Calculated properties

We ran r²SCAN with HSE06 band edges on a substitutional titanium impurity at the zinc site in wurtzite ZnO (space group P6₃mc) (remark: further charges may be stable) and found that its E(0/1+) - E_VBM is 2.49 eV. We ran r²SCAN with HSE06 band edges on a substitutional vanadium impurity at the bismuth site in SrBi₆O₂₀P₄ (space group P1̄) (site 2i at 0.33 0.13 0.51) and found that its E(2−/1−) - E_VBM is 4.50 eV and its E_CBM - E(2−/1−) is 0.44 eV. When antisite tellurium on the lead sublattice in rock-salt PbTe (space group Fm3̄m) is calculated with DD-RSH-CAM (remark: further charges may be stable), the E(1+/2+) - E_VBM is 0.37 eV, the E_CBM - E(1+/2+) is 0.56 eV, the E(2−/1+) - E_VBM is 0.44 eV and the E_CBM - E(2−/1+) is 0.49 eV. We ran r²SCAN with HSE06 band edges on a substitutional silicon impurity at the vanadium site in columbite-type V₂MgO₆ (remark: further charges may be stable) and found that its E(0/2+) - E_VBM is 0.84 eV. We ran DD-RSH-CAM on a substitutional arsenic impurity at the selenium site in Pd₃Rb₂Se₄ (space group Fddd) and found that its E(1−/0) - E_VBM is 0.85 eV and its E_CBM - E(1−/0) is 1.21 eV. We ran HSE on a substitutional chlorine impurity at the sulfur site in Ni₃Cs₂S₄ (space group P6₃/mmc) (site 4e at 0 0 0.15) and found that its E(0/1+) - E_VBM is 0.87 eV and its E_CBM - E(0/1+) is 1.51 eV. We ran HSE on a substitutional nitrogen impurity at the sulfur site in RhSbS₃ (space group Pnma) (site 4c at 0.3 0.25 0.21) and found that its E(1−/0) - E_VBM is 0.07 eV and its E_CBM - E(1−/0) is 1.17 eV. When C on O's site in KMgP3O9 (space group P-6c2) (site 12l at 0.07 0.41 0.12) is calculated with r²SCAN with HSE06 band edges, the E(1+/2+) - E_VBM is 1.36 eV. We ran HSE on a substitutional nitrogen impurity at the oxygen site in tetragonal BaO₂ (space group I4/mmm) and found that its E(0/1+) - E_VBM is 1.08 eV. When a substitutional nitrogen impurity at the bismuth site in BiGaPt₂Zr₂ (space group I4̄2d) is calculated with HSE, the E(3−/2−) - E_VBM is 0.90 eV, the E_CBM - E(3−/2−) is 0.35 eV, the E(4−/3−) - E_VBM is 1.14 eV and the E_CBM - E(4−/3−) is 0.11 eV. We ran r²SCAN+rVV10 with HSE06 band edges on a substitutional fluorine impurity at the oxygen site in LiRb₅O₂Te (space group P4/mmm) (remark: further charges may be stable) and found that its E(0/1+) - E_VBM is 1.85 eV. When F on O's site in Sr4As2O (space group I4/mmm) is calculated with r²SCAN+rVV10 with HSE06 band edges (remark: further charges may be stable), the E(0/1+) - E_VBM is 1.82 eV. We ran PBE0 on Nb on Hf's site next to interstitial O in monoclinic HfO2 (space group P21/c) and found that its E(2−/1−) - E_VBM is 4.63 eV. When interstitial O in tetragonal BiOCl (space group P4/nmm) is calculated with r²SCAN+rVV10 with HSE06 band edges, the E(1+/2+) - E_VBM is 0.05 eV. We ran DD-RSH-CAM on a phosphorus vacancy in Cu₄SiP₈ (space group I4₁/a) (site 16f at 0.15 0.48 0.1) and found that its E(2−/1−) - E_VBM is 1.32 eV, its E_CBM - E(2−/1−) is 0.46 eV, its E(3−/2−) - E_VBM is 1.56 eV and its E_CBM - E(3−/2−) is 0.22 eV. We ran r²SCAN+rVV10 with HSE06 band edges on V on Ca's site in SrCa2BiN (space group P4/mmm) (remark: further charges may be stable) and found that its E(1+/2+) - E_VBM is 0.39 eV, its E_CBM - E(1+/2+) is 0.44 eV and its E_CBM - E(0/1+) is 0.22 eV.